DFT results

crystal  space group  system  method  net magnetic moment μ [μB/atom]
rubidium chromium selenide (RbCrSe2)  R-3m  (11-20)-oriented surface, 3.8-Å-thick slab  PBEsol  0.75